We ran LAK on r2SCAN geometries on a Zn atom (bonded to 4 O; 2.98 Å from the defect) at an O vacancy holding one H (charge +1; as H on metal; the missing O was bonded to 1 In, 1 Ga and 1 Zn; nearest metals Ga at 1.7 Å, Zn at 2.1 Å, In at 2.3 Å, Zn at 2.8 Å and Zn at 3.0 Å) in amorphous InGaZnO₄ (a-InGaZnO₄) (remark: such values missed their lab check; a learned potential made the glass) and found that its ⁶⁷Zn quadrupolar coupling constant C_Q is 33.5 MHz.